DFT results

Compound  Symmetry  Case  Theory  Remark  Result
Ge2Si  I4_1/amd  +3% biaxial strain in the (001) plane, other dimensions held  DFT-PBEsol  -  mean nearest-neighbour (NN) spacing 2.459 angstrom; shortest bond length from Ge to its first coordination sphere 2.459 angstrom; longest Ge–neighbour distance in the first coordination sphere 2.500 angstrom
LiGaAl  P6_3/mmc  -  DFT-PBEsol  doubtful  mean nearest-neighbour (NN) spacing 2.667 angstrom; a 4.382 angstrom; average distance from the Al site to its 7 nearest neighbors 2.765 angstrom
scandium trialuminide (ScAl3)  Pm-3m  on the lattice of RhAl3  DFT-PBEsol  -  mean nearest-neighbour (NN) spacing 2.717 angstrom; average distance from the Sc site to its 12 nearest neighbors 2.717 angstrom
MoTiC2  R-3m  on the lattice of MoVC2  DFT-r2SCAN  -  mean nearest-neighbour (NN) spacing 2.124 angstrom; average distance from the Ti site to its 6 nearest neighbors 2.117 angstrom